InAl3P4 (space group P-43m), interstitial C, an ordered alloy by HSE06 -> minimum C–P interatomic distance in charge state +2 1.76 Å, minimum C–P interatomic distance in charge state +1 1.79 Å, minimum C–P interatomic distance in charge state 0 1.77 Å, minimum C–P interatomic distance in charge state -1 1.78 Å, minimum C–P interatomic distance in charge state -2 1.84 Å